Computed values

compound & space group & system & functional & result \\
\hline
MnNiSi$_{2}$ & No. 4 & - & r²SCAN+DMFT at 600 K with a fixed double counting, paramagnetic, with an assumed rate for phonons & resistivity at 600 K by DMFT 227 μΩ cm \\
CuAlSeS & I212121 & - & strained cells' levels (r²SCAN, without spin-orbit coupling) & holes' deformation potential 0.6 eV \\
SrNi$_{2}$(AsO$_{4}$)$_{2}$ & No. 148 & - & r²SCAN+U & magnetic moment 0.00 μB/atom \\
hexagonal perovskite Ba$_{5}$Nb$_{4}$O$_{15}$ & - & - & DFT (r2SCAN) & lattice thermal conductivity along a at 300 K by the Boltzmann equation in r2SCAN 2.92 W/(m K); lattice thermal conductivity along b at 300 K by the Boltzmann equation in r2SCAN 2.92 W/(m K); lattice thermal conductivity along c at 300 K by the Boltzmann equation in r2SCAN 2.03 W/(m K); free path beyond which half of the heat is carried at 300 K by the Boltzmann equation in r2SCAN 21.9 nm; mean lattice thermal conductivity with one isotope of each element at 300 K by the Boltzmann equation in r2SCAN 2.63 W/(m K); share of the heat-carrying phonons' scattering that is by four-phonon collisions at 300 K by the Boltzmann equation in r2SCAN 9.0 % \\
Mg$_{3}$NiSi$_{3}$ (20$\bar{1}$) & No. 12 & spin-paired calculation & DFT (r2SCAN) & surface energy 0.91 J/m2 \\
PbZrO$_{3}$ (PZO) & No. 38 & - & a fit to the RPA's screening (on r²SCAN's bands) & inverse range of the screening 1.36 Å⁻¹ \\
MgBe$_{2}$Te$_{3}$ & No. 9 & - & strained cells' levels (r²SCAN, without spin-orbit coupling) & electrons' deformation potential 1.6 eV \\
Zr$_{3}$Si (510) & No. 86 & - & DFT (r2SCAN) & work function 3.53 eV \\